[DFT-r2SCAN] ZrSiO in Cmcm: G = 38 GPa, elastic modulus (E) = 105 GPa
[DFT-r2SCAN] KCa2Mo2O8(OH)·H2O in Cm: G = 21 GPa, elastic modulus (E) = 54 GPa
[r2SCAN+rVV10] Ti2Te3S in P-3m1: G = 19 GPa, elastic modulus (E) = 48 GPa
[DFT-r2SCAN] Ta2NbCo3Si3 in Amm2: G = 130 GPa, elastic modulus (E) = 327 GPa
[DFT-r2SCAN] Gd3HfO5N in Cmc21: G = 58 GPa, elastic modulus (E) = 145 GPa
[r2SCAN+rVV10] CsRbGdLuO4 in Pmma: G = 49 GPa, elastic modulus (E) = 124 GPa
[DFT-r2SCAN] L12 ThRh3: G = 79 GPa, elastic modulus (E) = 206 GPa
[r2SCAN+rVV10] Ti2MoTe2S4 in R-3m: G = 28 GPa, elastic modulus (E) = 69 GPa
[r2SCAN+rVV10] Zn(NH2)F in I212121: G = 13 GPa, elastic modulus (E) = 34 GPa
[DFT-r2SCAN] delafossite copper aluminum oxide in R-3m: G = 89 GPa, elastic modulus (E) = 231 GPa
[r2SCAN+rVV10] Ca2Ag4Sn3GeCl16 in P1: G = 6 GPa, elastic modulus (E) = 15 GPa
[DFT-r2SCAN] Ag3Au5In in C2/m: G = 23 GPa, elastic modulus (E) = 66 GPa
[DFT-PBEsol] KNaLa4Ge2Te3 in P3m1: G = 17 GPa, elastic modulus (E) = 44 GPa
[DFT-r2SCAN] NaHfIr4AlSi2 in P4/mmm: G = 86 GPa, elastic modulus (E) = 221 GPa
[DFT-PBEsol] Hf6Pt7Ge3As4 in R3: G = 49 GPa, elastic modulus (E) = 132 GPa
[DFT-r2SCAN] Cd2Cr3IrS8 in R-3m: G = 35 GPa, elastic modulus (E) = 94 GPa
[DFT-r2SCAN] Ac3InN in Pm-3m: G = 40 GPa, elastic modulus (E) = 97 GPa
[r2SCAN+U] Ti2GeO6 in C2/m: G = 72 GPa, elastic modulus (E) = 193 GPa
[r2SCAN+rVV10] indium monotelluride in P63/mmc: G = 13 GPa, elastic modulus (E) = 33 GPa
[DFT-r2SCAN] ScHfZr3C4Sb in P63mc: G = 110 GPa, elastic modulus (E) = 272 GPa
[DFT-PBEsol] Ta2PdB in Cmcm: G = 120 GPa, elastic modulus (E) = 311 GPa
[DFT-r2SCAN] Ni2BeSi2 in P4/mmm: G = 82 GPa, elastic modulus (E) = 213 GPa
[DFT-r2SCAN] Y2MgAl in Fm-3m: G = 40 GPa, elastic modulus (E) = 96 GPa
[DFT-r2SCAN] UMo26 in Im-3m: G = 121 GPa, elastic modulus (E) = 316 GPa